Computed values

Ag2CdSnS4 [I-42m], F on S's site / HSE06 hybrid DFT (remark: further charges may be stable) / (+/-) thermodynamic transition level above the valence band edge 1.21 eV / (+/-) thermodynamic transition level below the conduction band edge 0.10 eV
C₃₂H₂₈F₆N₈O₄Zn [No. 2], fluorine-site sulfur, 2i site at (0.5, 1.0, 0.66) / DD-RSH-CAM / (+/0) thermodynamic transition level above the valence band edge 2.56 eV / (+/0) thermodynamic transition level below the conduction band edge 4.64 eV / (0/-) thermodynamic transition level above the valence band edge 3.19 eV / (0/-) thermodynamic transition level below the conduction band edge 4.01 eV